Q: What does r²SCAN give for ZrPd2P2 (P-3m1)?
A: The absorptive part ε<sub>2</sub> of the interband dielectric function averaged from 800 to 2500 nm is 12.

Q: What does r²SCAN give for Dy<sub>5</sub>Si<sub>3</sub>C (No. 193)?
A: The absorptive part ε<sub>2</sub> of the interband dielectric function averaged from 800 to 2500 nm is 22.

Q: What does r²SCAN give for Cr2NiIr (P4/mmm)?
A: The absorptive part ε<sub>2</sub> of the interband dielectric function averaged from 800 to 2500 nm is 41.

Q: What does r²SCAN give for MgPd<sub>5</sub>Ag<sub>4</sub> (No. 123)?
A: The absorptive part ε<sub>2</sub> of the interband dielectric function averaged from 800 to 2500 nm is 21.

Task: estimate the r²SCAN result for In2PdRu (P4/mmm, #123).
Answer: absorptive part ε<sub>2</sub> of the interband dielectric function averaged from 800 to 2500 nm 17

Q: What does r²SCAN give for V<sub>3</sub>W (No. 123)?
A: The absorptive part ε<sub>2</sub> of the interband dielectric function averaged from 800 to 2500 nm is 32.

Q: What does r²SCAN give for NbRh<sub>5</sub>Ge (No. 123)?
A: The absorptive part ε<sub>2</sub> of the interband dielectric function averaged from 800 to 2500 nm is 39.

Task: estimate the r²SCAN result for Ag<sub>9</sub>InGa<sub>2</sub> (No. 123).
Answer: absorptive part ε<sub>2</sub> of the interband dielectric function averaged from 800 to 2500 nm 27

Q: What does r²SCAN give for Hf<sub>2</sub>ZnN (No. 166)?
A: The absorptive part ε<sub>2</sub> of the interband dielectric function averaged from 800 to 2500 nm is 21.

Q: What does r²SCAN give for Ta5Ga2C3 (R-3m)?
A: The absorptive part ε<sub>2</sub> of the interband dielectric function averaged from 800 to 2500 nm is 31.

Q: What does r²SCAN give for NbCo (No. 63)?
A: The absorptive part ε<sub>2</sub> of the interband dielectric function averaged from 800 to 2500 nm is 49.

Task: estimate the r²SCAN result for CaAgGa<sub>2</sub>Al<sub>2</sub> (No. 164).
Answer: absorptive part ε<sub>2</sub> of the interband dielectric function averaged from 800 to 2500 nm 24

Task: estimate the r²SCAN result for ZrAs2 (Pnma).
Answer: absorptive part ε<sub>2</sub> of the interband dielectric function averaged from 800 to 2500 nm 28

Task: estimate the r²SCAN result for Hf<sub>2</sub>CS (No. 160).
Answer: absorptive part ε<sub>2</sub> of the interband dielectric function averaged from 800 to 2500 nm 30

Task: estimate the r²SCAN result for Sr<sub>6</sub>RhPt<sub>2</sub> (No. 162).
Answer: absorptive part ε<sub>2</sub> of the interband dielectric function averaged from 800 to 2500 nm 24

Task: estimate the r²SCAN result for ScRuGe (P-62m).
Answer: absorptive part ε<sub>2</sub> of the interband dielectric function averaged from 800 to 2500 nm 19

Task: estimate the r²SCAN result for NbRhP (No. 189).
Answer: absorptive part ε<sub>2</sub> of the interband dielectric function averaged from 800 to 2500 nm 41

Task: estimate the r²SCAN result for TiNi<sub>2</sub>Si<sub>3</sub> (No. 139).
Answer: absorptive part ε<sub>2</sub> of the interband dielectric function averaged from 800 to 2500 nm 27

Q: What does r²SCAN give for ordered Mg<sub>0.5</sub>Zn<sub>1.5</sub>IrGe (No. 156)?
A: The absorptive part ε<sub>2</sub> of the interband dielectric function averaged from 800 to 2500 nm is 11.

Task: estimate the r²SCAN result for BaNiRhAs<sub>2</sub> (No. 119).
Answer: absorptive part ε<sub>2</sub> of the interband dielectric function averaged from 800 to 2500 nm 18

Q: What does r²SCAN give for Ir3Zn2Ga (Cmmm)?
A: The absorptive part ε<sub>2</sub> of the interband dielectric function averaged from 800 to 2500 nm is 11.

Task: estimate the r²SCAN result for Sc2Pt2GaGe3 (Cm).
Answer: absorptive part ε<sub>2</sub> of the interband dielectric function averaged from 800 to 2500 nm 31

Q: What does r2SCAN+rVV10 give for NbTe<sub>3</sub> (No. 63)?
A: The absorptive part ε<sub>2</sub> of the interband dielectric function averaged from 800 to 2500 nm is 14.

Q: What does r²SCAN give for Sc<sub>2</sub>HfIr<sub>5</sub>B<sub>2</sub> (No. 127)?
A: The absorptive part ε<sub>2</sub> of the interband dielectric function averaged from 800 to 2500 nm is 19.

Q: What does r²SCAN give for Rh2MnSi (P4/mmm)?
A: The absorptive part ε<sub>2</sub> of the interband dielectric function averaged from 800 to 2500 nm is 29.

Task: estimate the r²SCAN result for CrMn<sub>2</sub>Fe (No. 123).
Answer: absorptive part ε<sub>2</sub> of the interband dielectric function averaged from 800 to 2500 nm 27

Q: What does r²SCAN give for La<sub>2</sub>Pt<sub>3</sub>Ga<sub>2</sub> (No. 63)?
A: The absorptive part ε<sub>2</sub> of the interband dielectric function averaged from 800 to 2500 nm is 38.

Q: What does r²SCAN give for ErRu2P2 (I4/mmm)?
A: The absorptive part ε<sub>2</sub> of the interband dielectric function averaged from 800 to 2500 nm is 22.

Task: estimate the r²SCAN result for Sc<sub>4</sub>PdPt<sub>5</sub> (No. 12).
Answer: absorptive part ε<sub>2</sub> of the interband dielectric function averaged from 800 to 2500 nm 39

Q: What does r²SCAN give for TbAl<sub>3</sub> (No. 166)?
A: The absorptive part ε<sub>2</sub> of the interband dielectric function averaged from 800 to 2500 nm is 34.

Q: What does r²SCAN give for TiMnNi2Pt2Al2 (P-4m2)?
A: The absorptive part ε<sub>2</sub> of the interband dielectric function averaged from 800 to 2500 nm is 22.

Q: What does r²SCAN give for LaPdAuSn (No. 164)?
A: The absorptive part ε<sub>2</sub> of the interband dielectric function averaged from 800 to 2500 nm is 25.